First-principles data

formula	system	theory	remark	nearest surface Mo distance from adsorbate Si [Å]	shortest bond between an Si atom of the adsorbate and an Si atom of the surface [Å]	nearest surface Mo distance from adsorbate H [Å]	longest Si–H bond in the adsorbed species [Å]
SiH4 on Si-terminated Mo3Si(110) with 3.7 preadsorbed N(CH3)2 per nm²	lateral cell area: 1.35 nm²	rev-vdW-DF2	the search may have missed a lower arrangement of the layer	2.64	2.73	1.83	1.68